Computed values

carbon interstitial at the Σ75 asymmetric grain boundary (3 -4 0)/(2 -11 10) in face-centered cubic iridium, misorientation angle 52.2°, site ranked 2 of 160 by stability with a machine-learned interatomic potential (1 = most stable), 0.9 solute atoms/nm² | PBEsol+SOC + Landauer transport (remark: the same calculation in r2SCAN missed its lab check on pure metals' clean boundaries) | specific resistance added to the clean boundary's: 0.017 fΩ m² | specific resistance: 0.629 fΩ m² | mean electron reflection probability (incident from the (3 -4 0) grain): 55.2 % | mean electron reflection probability (incident from the (2 -11 10) grain): 54.6 % | Landauer conductance per area: 0.8726 ×10¹⁵ S/m²
monoclinic ZrO2, defect pair of F on the O site and Sc on the Zr site, charge +1, spin 1/2, on the O site with 3 Zr at a mean 2.09 Å, about C1 symmetry, nucleus: Sc with 6 O at 2.08 to 2.22 Å and 1 F at 2.19 Å, part of the defect, 2.16 Å from the atom with the most spin | DD-PBE0 on HSE06 geometries | net spin on the atom (in its Voronoi cell): -0.006 electrons
As1 Ga1, antisite Ga on the As sublattice, spin magnetic moments of 1 and 0 μB in charge states -1 and -2, respectively | HSE06 hybrid DFT (remark: such values missed their lab check) | emission width at 0 K (electron capture at charge -1): 0.17 eV | emission width at 0 K (hole capture at charge -2): 0.13 eV
amorphous In-Ga-Zn oxide (In:Ga:Zn = 3:2:1), Ga atom (bonded to 5 O; 3.26 Å from the defect) at interstitial H (charge -1; as a hydroxyl; nearest metals Ga at 2.5 Å, Ga at 2.6 Å, Ga at 2.6 Å, In at 2.8 Å and In at 2.8 Å) | r2SCAN meta-GGA (remark: not checked against measurements; a learned potential made the glass; it may ionize in a larger cell; metals trap two of the electrons, and in HSE06 such forms are almost never as stable as charge +1; includes a lasting rearrangement of the glass; without the cell's charged background, about 0.2 eV higher per unit of positive charge; with the core hole its sign may differ) | initial-state Ga 1s binding-energy shift (relative to its element's mean in the defect-free film): 0.24 eV | initial-state Ga 1s binding-energy shift (relative to the same atom without the defect): 0.22 eV
Hf1 O2 [Pca2_1], defect pair of a vacancy on the O sublattice and a H interstitial, charge -3, at a 3-fold site of O, C1 symmetry, local vibrational mode: the 2nd highest of 3 | PBEsol at r²SCAN's lattice (remark: the structure may be metastable in r2SCAN) | harmonic wavenumber: 1163 cm-1
otherwise bare Si0.5Ge0.5(001)-2×1 surface, biaxially strained by −2.0% to match the in-plane lattice of Si, reaction CH2* → CH* + H* (decomposition of an adsorbed fragment; the group's H moves to a surface Si atom that is two bonds from its site) bridging the two atoms of one dimer (Si and Si), 2.36 nm² supercell | transition-state theory on r²SCAN+rVV10 (remark: this method missed its lab check on barriers; one random arrangement of the alloy) | log10 of the rate constant of crossing the barrier in s⁻¹ (400 °C): -1.2 | log10 of the rate constant of crossing the barrier in s⁻¹ (600 °C): 2.1 | log10 of the rate constant of crossing the barrier in s⁻¹ (800 °C): 4.2 | log10 of the rate constant of crossing the barrier in s⁻¹ (1000 °C): 5.7
the reaction NH3* + F* → NH2* + HF* on Rh(100) | harmonic transition-state theory on rev-vdW-DF2 (remark: this method missed its lab check on barriers; a lower minimum lies just before the saddle) | log10 of the forward rate constant in s⁻¹ (200 °C, per site at unit coverages): 6.3 | log10 of the forward rate constant in s⁻¹ (300 °C, per site at unit coverages): 7.3 | log10 of the forward rate constant in s⁻¹ (400 °C, per site at unit coverages): 7.9
HCl* → Cl* + H* on Si-terminated CoSi2(111) with 5.4 N/nm² precoverage, supercell area of 1.12 nm² | harmonic transition-state theory on optB88-vdW//rev-vdW-DF2 (remark: the same calculation in rev-vdW-DF2 missed its lab check on clean surfaces' barriers; the surface itself rearranges; the layer rearranges into a lower form than its reference; counts from the reactant's rearranged layer; may include a further rebuilding of the surface; the layer is metastable) | log10 of the backward rate constant in s⁻¹ (300 °C, per site at unit coverages): 3.2
the reaction CoCl2* → CoCl* + Cl* on Al/Co-terminated CoAl(110) precovered with 14.3 Al per nm², 0.91 nm² cell | optB88-vdW//rev-vdW-DF2 (remark: the same calculation in rev-vdW-DF2 missed its lab check on clean surfaces' barriers) | energy of the transition state relative to the gas-phase reactant: -4.41 eV
ordered Hf0.5Zr0.5O2 [Pc], defect pair of C on the O site and F on the O site, polar orthorhombic phase, Hf and Zr in alternate (001) planes, charge -2, spin 1/2, on the O site with 1 Hf and 2 Zr at a mean 2.11 Å and the O site with 2 Hf and 2 Zr at a mean 2.19 Å, about C1 symmetry, nucleus: Zr with 7 O at 2.08 to 2.22 Å, 3.31 Å from the atom with the most spin | DD-PBE0 on HSE06 geometries | net spin on the atom (in its Voronoi cell): 0.124 electrons
the reaction HI* → H* + I* on Ru(0001) precovered with 6.9 Cl per nm², 1.02 nm² cell | harmonic transition-state theory on r²SCAN+rVV10//rev-vdW-DF2 (remark: the same calculation in rev-vdW-DF2 missed its lab check on clean surfaces' barriers) | log10 of the forward rate constant in s⁻¹ (200 °C): 11.6 | log10 of the forward rate constant in s⁻¹ (300 °C): 11.9 | log10 of the forward rate constant in s⁻¹ (400 °C): 12.1 | log10 of the backward rate constant in s⁻¹ (300 °C, per site at unit coverages): 0.5
Al(iPr-amd)I adsorbed on Al-terminated NiAl(100), iPr-amd: N,N'-diisopropylacetamidinate | RPBE//rev-vdW-DF2 (remark: the same calculation in rev-vdW-DF2 missed its lab check; some starts fell apart, so it may be short-lived) | formation energy (against Al(s), CH4(g), NH3(g), HI(g) and H2(g)): 6.12 eV
reaction Mo((CH3)3CNH)((CH3)3CN)N* → Mo((CH3)3CN)2N* + H* on Mo/N-terminated β-Mo2N(001) | harmonic transition-state theory on rev-vdW-DF2 (remark: this method missed its lab check on barriers; the program warned about an electronic state; the barrier may be far too high, as the path may not begin at the reactant's lowest pose) | log10 of the forward rate constant in s⁻¹ (200 °C): 2.4 | log10 of the forward rate constant in s⁻¹ (300 °C): 4.3 | log10 of the forward rate constant in s⁻¹ (400 °C): 5.7 | log10 of the backward rate constant in s⁻¹ (300 °C, per site at unit coverages): 3.2
O interstitial near the SiO2/GaN(1-100) interface, in SiO2 (amorphous), d = 0.7 Å from interface 1, bonded neighbours 2 Ga + 1 Si and 1 Ga + 1 Si in charge states +2 and -2, respectively | HISS (remark: one site in one model; the same calculation in HSE06 missed its lab check) | transition level above valence band of GaN (0/-2): 3.54 eV
ReCl5 + HCOOH → Re(HCOO)Cl4 + HCl (gas-phase protonolysis) | ωB97X-D3(BJ) | Re-O distance (new bond in the first product): 2.11 Å | Re-O Mayer bond order (new bond in the first product): 1.15 | Hirshfeld charge on the Re in the first product: 0.50 e | H-Cl distance (new bond in the second product): 1.28 Å | H-Cl Mayer bond order (new bond in the second product): 0.99
reaction MoCp(CO)2(NO)* → Mo(cyclo[CCHCHCHCH])(CO)2(NO)* + H* on Mo(321) precovered with 10.8 NH per nm², supercell area of 1.67 nm² | r²SCAN+rVV10//rev-vdW-DF2 (remark: the same calculation in rev-vdW-DF2 missed its lab check on clean surfaces' barriers; the barrier may be far too high, as the path may not begin at the reactant's lowest pose; it binds differently on the clean surface) | energy of the transition state less that on the clean surface, both relative to the gas: 4.89 eV